When Ga<sub>2</sub>ScN<sub>3</sub> in #156 is calculated with LDA, the computed E<sub>g</sub>^dir is 2.293 eV.

When In2O in Pn-3m is calculated with PET-OMat-S (machine-learned potential), the mean atomic volume is 22.8 Å³/atom.

When InAlSe<sub>3</sub> in #12 is calculated with MACE-MPA-0 (machine-learned potential), the lowest zone-centre optic mode frequency (negative when imaginary) is -41.87 cm-1.

When Al<sub>4</sub>SbAs<sub>3</sub> in #215 is calculated with PBE, the elastic tensor component C<sub>44</sub> is 46.30 GPa, the Poisson's ratio from the Hill-averaged bulk and shear moduli is 0.254, the empirically predicted hardness H<sub>V</sub> is 5.492 GPa, the longitudinal sound velocity v<sub>l</sub> (polycrystalline) is 5.423 km/s, the speed of sound (shear waves, polycrystal) is 3.112 km/s and the elastic Debye temperature θ<sub>D</sub> is 351.4 K.